DFT results

low-density non-crystalline InGaZnO4 (mass density 4.75 g/cm³), O atom (of those within 4 Å) whose 1s level changes most at an O vacancy (charge 0)
functional: LAK ΔSCF on r²SCAN geometries
remark: not checked against measurements; a learned potential made the glass; some sites aren't minima in HSE06; some sites include a lasting rearrangement of the glass
O 1s XPS binding-energy shift from the element's mean in the defect-free film (32-site average): -0.20 eV
O 1s BE shift vs. the defect-free film's O mean (lowest of 32 sites): -1.04 eV
highest O 1s core-level shift among 32 sites, relative to the mean O 1s binding energy of the defect-free film: 0.64 eV
intersite spread in the chemical shift of the O 1s photoelectron binding energy (1σ, 32 sites): 0.46 eV